We ran transition-state theory on optB88-vdW//r²SCAN+rVV10 on the reaction Mo(CO)3(cht·H)* + H2 → MoH(CO)3* + cht·H2 on methylated amorphous SiO2 (a model of SiOCH), with 2.8 Si-CH3 and 1.4 OH per nm², carrying the product of O-H* + Mo(cht)(CO)3 → O-Mo(CO)3(cht·H)* (1.45 nm² cell, gas at 10 Pa) (remark: not checked against measurements; a higher saddle may lie on the way; one patch of a glass that a learned potential made; the precursor's own reaction is doubtful; the slab may have a lower form; with estimated vibrations) and found that its Arrhenius activation energy of the reaction from the adsorbed state (250 °C) is 1.02 eV, its log10 of the rate constant of the reaction from the adsorbed state in s⁻¹ (250 °C) is 0.2, its log10 of the reverse rate constant in s⁻¹ (250 °C) is 3.2 and its log10 of the reaction probability per collision (250 °C) is -12.6.

We ran transition-state theory on HSE06-D3(BJ)//r²SCAN+rVV10 on the reaction Mo(NtBu)2(NMe2)* + H2 → MoH(NtBu)2* + HNMe2 on β-Si3N4(0001) with 6.0 OH and 6.0 NH per nm², carrying the product of O-H* + Mo(NtBu)2(NMe2)2 → O-Mo(NtBu)2(NMe2)* + HNMe2 (A = 1.50 nm², P = 10 Pa) (remark: not checked against measurements; the adsorbed and transition states count from slightly different forms of the surface; the precursor's own reaction is doubtful; the reference surface relaxed to a lower form; the slab has a lower form) and found that its Arrhenius activation energy of the reaction from the adsorbed state (250 °C) is 1.50 eV and its log10 of the rate constant of the reaction from the adsorbed state in s⁻¹ (250 °C) is -4.0.

When the reaction [C6H5N]H* + Hf(NEtMe)4 → [C6H5N]Hf(NEtMe)3* + HNEtMe (Hf(NEtMe)4 = tetrakis(ethylmethylamido)hafnium) at a full inhibitor layer of aniline (bound by aniline → C6H6N* + ½ H2; 2.7 per nm²) on W (110), bare (A = 1.48 nm², P = 10 Pa) is calculated with transition-state theory on optB88-vdW//r²SCAN+rVV10 (remark: not checked against measurements; with estimated vibrations), the Arrhenius activation energy of the reaction from the adsorbed state (250 °C) is 0.66 eV, the log10 of the rate constant of the reaction from the adsorbed state in s⁻¹ (250 °C) is 3.0, the log10 of the reverse rate constant in s⁻¹ (250 °C) is 11.4 and the log10 of the reaction probability per collision (250 °C) is -6.6.

We ran transition-state theory on rev-vdW-DF2//r²SCAN+rVV10 on the reaction Hf(NEtMe)4 → HfC12H32N4(H)* (in which the surface's O-H bond parts, with what it took from the surface in brackets; Hf(NEtMe)4 = tetrakis(ethylmethylamido)hafnium) at a full inhibitor layer of trimethoxy(propyl)silane (bound by Si(nPr)(OMe)3 + H* → SiC5H13O2* + CH4O; 2.5 per nm²), less one molecule per cell, on amorphous HfO2 surface with an OH density of 6.7 nm⁻² (A = 1.19 nm², P = 10 Pa) (remark: not checked against measurements; crowded by its periodic images; one patch of a glass that a learned potential made; with estimated vibrations) and found that its Arrhenius activation energy of the reaction from the adsorbed state (250 °C) is 0.51 eV and its log10 of the forward rate per site in s⁻¹, ignoring the reverse reaction (250 °C) is -2.9.

We ran transition-state theory on rev-vdW-DF2//r²SCAN+rVV10 on the reaction MoO2Cl2 → MoO2Cl* + Cl* at a full inhibitor layer of 2,2,6,6-tetramethyl-3,5-heptanedione (enol) (bound by Hthd → C11H19O2* + ½ H2; 1.7 per nm²) on pristine (100) surface of TiN (A = 1.78 nm², P = 10 Pa) (remark: not checked against measurements; from a constrained structure, not a true saddle; its electronic state is in doubt; the adsorbed precursor is ionized, so this holds only at about one per cell; the rate leaves out the wait in a deeper state, so may be far too fast; the top may be a constrained point on the way into the layer; with estimated vibrations) and found that its Arrhenius activation energy of the reaction from the adsorbed state (400 °C) is 0.30 eV and its log10 of the rate constant of the reaction from the adsorbed state in s⁻¹ (400 °C) is 10.0.

We ran transition-state theory on rev-vdW-DF2//r²SCAN+rVV10 on the reaction SiH(NMe2)3 → Si(NMe2)3* + H* (SiH(NMe2)3 = tris(dimethylamino)silane) at a full inhibitor layer of butanethiol (bound by BuSH → C4H9S* + ½ H2; 5.7 per nm²), less one molecule per cell, on Ru (0001), bare (A = 1.57 nm², P = 10 Pa) (remark: not checked against measurements; a higher saddle may lie on the way; with estimated vibrations) and found that its Arrhenius activation energy of the reaction from the adsorbed state (250 °C) is 3.08 eV, its log10 of the rate constant of the reaction from the adsorbed state in s⁻¹ (250 °C) is -19.3, its log10 of the reverse rate constant in s⁻¹ (250 °C) is 4.0 and its log10 of the reaction probability per collision (250 °C) is -33.7.

We ran transition-state theory on r²SCAN+rVV10 on the reaction [C7H5O2]* + MoCl5 → Cl* + [C7H5O2]MoCl4* at a full inhibitor layer of benzoic acid (bound by PhCOOH + OH* → C7H5O2* + H2O; 4.5 per nm²) on amorphous Al2O3 surface with an OH density of 7.2 nm⁻² (A = 1.11 nm², P = 10 Pa) (remark: not checked against measurements; from a constrained structure, not a true saddle; one patch of a glass that a learned potential made; the slab has a lower form; with estimated vibrations) and found that its Arrhenius activation energy of the reaction from the adsorbed state (400 °C) is 3.90 eV, its log10 of the prefactor of the reaction from the adsorbed state in s⁻¹ (400 °C) is 10.3, its log10 of the rate constant of the reaction from the adsorbed state in s⁻¹ (400 °C) is -18.8 and its log10 of the reaction probability per collision (400 °C) is -32.5.

We ran transition-state theory on r²SCAN+rVV10 on the reaction AlH3(NMe3) → AlH3* + NMe3* (AlH3(NMe3) = trihydrido(trimethylamine)aluminium) at a full inhibitor layer of aniline (bound by aniline → C6H6N* + ½ H2; 5.4 per nm²) on Cu (111), bare (A = 1.48 nm², P = 10 Pa) (remark: not checked against measurements; a surface atom is drawn up, over an unknown barrier; an inhibitor lifts off the surface, over an unknown barrier; from a constrained structure, not a true saddle; includes a rearrangement of the surface; other bonds change too; with estimated vibrations) and found that its Arrhenius activation energy of the reaction from the adsorbed state (250 °C) is 2.57 eV, its log10 of the prefactor of the reaction from the adsorbed state in s⁻¹ (250 °C) is 12.3, its log10 of the rate constant of the reaction from the adsorbed state in s⁻¹ (250 °C) is -12.5 and its log10 of the reaction probability per collision (250 °C) is -27.1.

We ran transition-state theory on r²SCAN+rVV10 on the reaction Hf(NMe2)4 → C8H23HfN4* + H* (by C-H scission; Hf(NMe2)4 = tetrakis(dimethylamido)hafnium) at a full inhibitor layer of butanal (bound by butanal → C4H7O* + H*; 3.8 per nm²) on bare C54-TiSi2(001) (1.57 nm² cell, gas at 10 Pa) (remark: not checked against measurements; an unconfirmed saddle; the inhibitors move aside, over an unknown barrier; the slab has a lower form; with estimated vibrations) and found that its Arrhenius activation energy of the reaction from the adsorbed state (250 °C) is 0.90 eV, its log10 of the rate constant of the reaction from the adsorbed state in s⁻¹ (250 °C) is -0.6 and its log10 of the reaction probability per collision (250 °C) is -11.9.

We ran transition-state theory on optB88-vdW//r²SCAN+rVV10 on the reaction Mo(NMe2)3* + H2 → MoH(NMe2)2* + HNMe2 on amorphous WO3 with 4.1 OH per nm² (a model of tungsten's native oxide), carrying the product of O-H* + Mo(NMe2)4 → O-Mo(NMe2)3* + HNMe2 (A = 1.46 nm², P = 10 Pa) (remark: not checked against measurements; one patch of a glass that a learned potential made; the precursor's own reaction is doubtful) and found that its Arrhenius activation energy of the reaction from the adsorbed state (250 °C) is 0.98 eV, its log10 of the rate constant of the reaction from the adsorbed state in s⁻¹ (250 °C) is 0.4, its log10 of the reverse rate constant in s⁻¹ (250 °C) is 4.7, its Arrhenius activation energy of desorption of the gaseous product (250 °C) is 1.14 eV, its log10 of the rate constant of desorption of the gaseous product in s⁻¹ (250 °C) is 6.3 and its log10 of the reaction probability per collision (250 °C) is -12.1.

We ran transition-state theory on HSE06-D3(BJ)//r²SCAN+rVV10 on the reaction Si-H* + MoO2Cl2 → Si-Cl* + MoHO2Cl on silicon (100) surface, 2×1 dimer reconstruction, with one hydrogen atom on each dimer atom (A = 1.18 nm², P = 10 Pa) (remark: r2SCAN+rVV10 missed its lab check on sticking probabilities; a lower, reacted state exists) and found that its Arrhenius activation energy of the reaction from the adsorbed state (250 °C) is 0.93 eV, its log10 of the rate constant of the reaction from the adsorbed state in s⁻¹ (250 °C) is 3.2, its log10 of the reverse rate constant in s⁻¹ (250 °C) is 7.2 and its log10 of the reaction probability per collision (250 °C) is -8.3.

When the reaction Ru(acac)2(CO)* + H2 → RuH(acac)(CO)* + Hacac on amorphous TiO2 with 4.1 OH per nm², carrying the product of Ru(acac)2(CO)2 → Ru(acac)2(CO)* + CO (1.46 nm² cell, gas at 10 Pa) is calculated with transition-state theory on optB88-vdW//r²SCAN+rVV10 (remark: not checked against measurements; one patch of a glass that a learned potential made), the Arrhenius activation energy of the reaction from the adsorbed state (250 °C) is 0.96 eV, the log10 of the rate constant of the reaction from the adsorbed state in s⁻¹ (250 °C) is 0.7 and the log10 of the reaction probability per collision (250 °C) is -13.3.